DFT results

DFT (r2SCAN) predicts that GeOTi3 (space group Cmcm, No. 63) has an elastic shear modulus of 86 GPa and a Young's modulus of 223 GPa.
DFT (r2SCAN) gives W2N (tungsten nitride) (space group P63/mmc, No. 194) an elastic shear modulus of 141 GPa and a Young's modulus of 376 GPa. When W2N (fcc, Fm-3m) is measured, the Young's modulus is 388 GPa (N-deficient film, residual compressive stress 1.78 GPa).
DFT (r2SCAN) gives Sr2PbO4-type Cd2O4Sn an elastic shear modulus of 53 GPa and a Young's modulus of 142 GPa.
r²SCAN+rVV10 gives MgCd2S3 (magnesium cadmium sulfide) (space group Imm2, No. 44) an elastic shear modulus of 17 GPa and a Young's modulus of 48 GPa.
DFT (r2SCAN) predicts that Pt4BeZn3 intermetallic (space group P4/mmm, No. 123) has an elastic shear modulus of 79 GPa and a Young's modulus of 209 GPa.
DFT (r2SCAN) gives Nb3Mo3Ge2 (niobium molybdenum germanide) (space group R32, No. 155) an elastic shear modulus of 116 GPa and a Young's modulus of 297 GPa.
DFT (r2SCAN) predicts that Pt6Si5 (space group P21/m) has an elastic shear modulus of 78 GPa and a Young's modulus of 207 GPa.
DFT (r2SCAN) predicts that stannite Cu2HgSiTe4 (space group I-42m) has an elastic shear modulus of 24 GPa and a Young's modulus of 63 GPa.
r²SCAN+rVV10 gives Ag2MgS4Si (space group I-42m, No. 121) an elastic shear modulus of 17 GPa and a Young's modulus of 46 GPa.
DFT (r2SCAN) predicts that Mn6Ga2C (manganese gallium carbide) (space group P4/mmm, No. 123) has an elastic shear modulus of 67 GPa and a Young's modulus of 164 GPa.
DFT (r2SCAN) gives LiCaAs (lithium calcium arsenide) (space group Pnma, No. 62) an elastic shear modulus of 37 GPa and a Young's modulus of 87 GPa.
DFT (r2SCAN) gives Ti3Ag2 intermetallic (space group I4/mmm, No. 139) an elastic shear modulus of 36 GPa and a Young's modulus of 97 GPa.
DFT (r2SCAN) predicts that Mn3Ni (space group P63/mmc) has an elastic shear modulus of 65 GPa and a Young's modulus of 164 GPa.
DFT (PBEsol) gives β-Mn-type Al2CMo3 an elastic shear modulus of 92 GPa and a Young's modulus of 244 GPa.
DFT (r2SCAN) gives TmScIn intermetallic (space group P63/mmc, No. 194) an elastic shear modulus of 41 GPa and a Young's modulus of 103 GPa.
DFT (r2SCAN) gives YTi2Fe9 intermetallic (space group P4/mbm, No. 127) an elastic shear modulus of 74 GPa and a Young's modulus of 187 GPa.
r²SCAN+U gives CaHoV2O6 (calcium holmium vanadium oxide) (space group Pc, No. 7) an elastic shear modulus of 100 GPa and a Young's modulus of 257 GPa.
DFT (r2SCAN) gives CuCrHfSe4 (copper chromium hafnium selenide) (space group Imma, No. 74) an elastic shear modulus of 33 GPa and a Young's modulus of 86 GPa.
DFT (r2SCAN) gives pyrite-type CuSe2 an elastic shear modulus of 29 GPa and a Young's modulus of 77 GPa.
DFT (r2SCAN) predicts that ErNaP2S6 (space group P-1, No. 2) has an elastic shear modulus of 17 GPa and a Young's modulus of 43 GPa.
DFT (r2SCAN) gives wurtzite BeO (space group P63mc, No. 186) an elastic shear modulus of 167 GPa and a Young's modulus of 402 GPa. Measurements on it find a shear modulus of 165.33 GPa (wurtzite, 298 K, Hill average from single-crystal constants, ultrasonic pulse) and a Young's modulus of 345 GPa (ceramic, 99.5% pure).
r²SCAN+rVV10 gives ZnSbO2Cl (space group P21/m) an elastic shear modulus of 27 GPa and a Young's modulus of 70 GPa.
DFT (r2SCAN) predicts that BiMoO4 (bismuth molybdenum oxide) (space group Cmcm, No. 63) has an elastic shear modulus of 66 GPa and a Young's modulus of 171 GPa.
DFT (r2SCAN) predicts that Fe7Co4Ga intermetallic (space group P4/mmm, No. 123) has an elastic shear modulus of 101 GPa and a Young's modulus of 258 GPa.